According to r2SCAN with HSE06 band edges, the Pd_i defect in ferroelectric lithium tantalate (atoms exchanged with reservoirs of the pure elements) (remark: a lower state may be missing; the guest may have taken a host atom's site; not checked against measurements) has a defect formation energy at mid-gap of 2.47 eV and a favoured charge state with the Fermi energy at the middle of the band gap of 2 e.
According to ωB97M-V/SMD//B3LYP-D4, Si–N bond cleavage in water of the SiON model cluster Si(OSiH3)3–NHSiH3 by OH⁻ accompanied by N(CH3)4⁺ (3 more waters included explicitly, 1 mol dm⁻³ etchant with its components already associated, proceeds associatively) (remark: this method missed its lab check; ωB97M-V's Si-N barriers are far below those from measured etch rates) has a Gibbs free energy barrier at 25 °C (largest rise from the reactants or any preceding minimum) of 51.6 kJ/mol and a log10 of the per-bond transition state theory rate in s⁻¹ at 25 °C with 1 M preformed etchant complex of 3.7.
At the r2SCAN+rVV10 level, an MFM capacitor at V = 0 (film: Pca21 Hf0.5Zr0.5O2 (001), both electrodes: Zr (0001)) (8 cation planes thick, ordered alloy, hcp Zr strained to fit the film, abrupt single-domain model, polarization counted from cubic fluorite, polarized from bottom to top, with one O moved from the film's outermost layer into the electrode at the bottom interface, one per 79 Å², neutral cell, planes counted from the interface that the polarization points away from) (remark: not checked against measurements; the electrode is strained by up to 6.6%; an electrode reconstructed) shows a defect-induced band-edge shift in cation plane 7 (referenced to EF) of 0.01 eV and a defect-induced band-edge shift in cation plane 8 (referenced to EF) of 0.00 eV.
According to PBEsol on r2SCAN geometries, Sb on Nb's site in amorphous Ni60Nb40 (mean over sites) (remark: the same calculation in r2SCAN missed its lab check; a learned potential made the glass; only 1 site gave a value; sites were chosen for an easy hop of the host's atom) has an excess activation energy of vacancy-mediated hopping over Nb's own (hop barrier difference less vacancy binding) of -0.40 eV.
According to r2SCAN, an O atom (bonded to 1 In and 2 Ga; 2.45 Å from the defect) at interstitial H (charge +1; as a hydroxyl; nearest metals Zn at 2.3 Å, Zn at 2.4 Å, Ga at 2.4 Å, Ga at 2.5 Å and In at 3.0 Å) in amorphous InGaZnO_x (In/Ga/Zn molar ratio 2/3/1) (remark: such values missed their lab check; a learned potential made the glass) has a ¹⁷O QCC (C_Q) of 4.12 MHz and a ηQ of 0.78.
At the PBEsol ΔSCF on r2SCAN+rVV10 geometries level, an O atom (in a molecule with no bond to the surface; bonded to H and Si; accepting 2 H bonds from O, donating an H bond to O) of intact adsorbed SiMe3(OH) on α-cristobalite SiO2(101) with 4.9 single silanols per nm² (coverage 0.61 per nm²) (remark: not checked against measurements) shows a core-level O 1s binding-energy shift (relative to O bonded to H and Si in gaseous SiMe3(OH)) of -0.08 eV.
At the HSE06 (partly with r2SCAN force constants) + T-matrix and Boltzmann transport level, the Ca_C defect in 4H-silicon carbide in P6_3mc (4H stacking, hexagonal C position, Q = +2, Ca relaxed off-centre, free-carrier scattering not included, N_def = 1·10²⁰ cm⁻³, orientation-averaged) (remark: the same calculation in r2SCAN missed its lab check on dopants that give free carriers; the defect's scattering is probably a little low; may not be converged in the phonon mesh; rough, as its electronic state depends on the k-points) shows a loss of lattice thermal conductivity (LTC) at 300 K of 69 % and a Δ(1/κ) at 300 K of 4.6 m K/kW.
At the HISS level, C on Si's site next to C on Si's site in β-Si3N4 in P63/m (net spin 0 μB at charge -2 and 1 μB at charge -3, in a metastable form at charge -2) (remark: it has rearranged away from the named sites; one charge is never the lowest (negative U); the carrier changes its orbital on the way; one vibration describes it poorly; from an extrapolated curve; such barriers missed their lab check, and real ones can be far lower) shows a classical electron trapping barrier from configuration-coordinate potential energy curves, defect charge -2 before capture of 0.17 eV.
According to DD-PBE0 on HSE06 geometries, the Al_Ga–Be_Ga pair in wurtzite gallium nitride in P6_3mc (charge 0, spin 1/2, about Cs symmetry, nucleus: Be with 3 N at 1.71 Å, part of the defect, 2.68 Å from the atom with the most spin) has an isotropic ⁹Be HFCC a_iso of 0.95 MHz, an axial component b of the beryllium-9 hyperfine tensor (A∥ = A_iso + 2b) of -0.51 MHz, a CQ(⁹Be) of 2.08 MHz and a N↑ − N↓ in the atom's Voronoi cell of 0.005 electrons.
At the optB88-vdW//rev-vdW-DF2 level, the elementary step (CH3)2NNH2* → CH3N(CH2)NH2* + H* on CH2CHCH2-covered Ru(0001) with 2.9 preadsorbed CH2CHCH2 per nm² (surface cell area 1.02 nm²) (remark: the same calculation in rev-vdW-DF2 missed its lab check on clean surfaces' barriers) shows an activation barrier relative to the adsorbed reactant of 0.82 eV and a TS energy shift, covered minus clean surface, gas-referenced of 0.82 eV.
At the r2SCAN + Landauer transport level, the molybdenum-containing Σ = 5 (001) twist boundary in face-centred cubic Ir (on Ir sites, solute coverage 1.35 atoms/nm²) (remark: this method missed its lab check on pure metals' clean boundaries; may not be converged) shows a segregation-induced change in GB specific resistance of 0.057 fΩ m², an area-specific resistance of 0.661 fΩ m², a 1 − T̄ (T̄ = mean electron transmission probability) of 57.3 % and a ballistic Landauer conductance per unit area of 0.8664 ×10¹⁵ S/m².
According to harmonic transition-state theory on RPBE//rev-vdW-DF2, the reaction SiF2N(CH3)2* → N(CH3)2* + SiF2* on Ni/Si-terminated NiSi(010) (axes b < a < c) has a log10(k1/s⁻¹), forward step, T = 200 °C of 6.7, a log10(k1/s⁻¹), forward step, T = 300 °C of 7.8, a log10(k1/s⁻¹), forward step, T = 400 °C of 8.6 and a log10 of the reverse rate coefficient in s⁻¹ per surface site at 300 °C, for unit coverages of the reacting species of 6.9.
According to HSE06 ΔSCF on r2SCAN+rVV10 geometries, a surface Zn atom (bonded to 4 O, and to F of the adsorbate; 1.1 Å below the adsorbate-free surface's top heavy atom) beside reacted ClF3 (split into ClF2 (on O and Zn) and F (on Zn)) on hydroxyl-terminated wurtzite ZnO(0001) with bridging OH at a surface density of 5.6 nm⁻² (adsorption density 0.92 nm⁻²) (remark: its lab check passed, but had no case like this; the slab has an unscreened polarization field; the slab's own field lowers the top's lines by roughly 0.2 eV against the substrate's; its calibration, in a metal, may not carry over; other products may be lower) has a binding energy Eb of the zinc 2p3/2 level with respect to the vacuum level of the surface without adsorbates (calibrated to one measured line) of 1024.33 eV.
According to r2SCAN on HSE06 geometries, the Au_Zr defect in monoclinic zirconia (charge +2, spin 1/2, about C1 symmetry, nucleus: O with 1 Au at 2.01 Å and 2 Zr at 2.18 to 2.26 Å, 2.64 Å from the atom with the most spin) (remark: in a test radical the isotropic part was over 25% off the all-electron value) has a ¹⁷O hyperfine coupling (Axx + Ayy + Azz)/3 of -8.17 MHz and a uniaxial hyperfine constant b of the oxygen-17 nucleus (A∥ = a + 2b) of -8.50 MHz.
According to r2SCAN, monoclinic (P21/c) Hf0.5Zr0.5O2 with Ho on 12.5% of the cation sites and compensating vacancies on 3.12% of the O sites (stress-free, one quasi-random Hf14Zr14Ho4O62 cell) (remark: not checked against measurements; 4f levels left out) has a theoretical band-gap energy (counting any defect levels) of 4.1 eV.
At the r2SCAN-D4//ωB97X-D3(BJ) level, the gas-phase protolysis Mo(CH2CHCH2)Cp(CO)2 + HN(CH3)2 → Mo(N(CH3)2)Cp(CO)2 + CH3CHCH2 (remark: the same calculation in ωB97M-V missed its lab check on transition metals' reaction enthalpies) shows a heat of reaction ΔH at 298 K of 32.9 kJ/mol.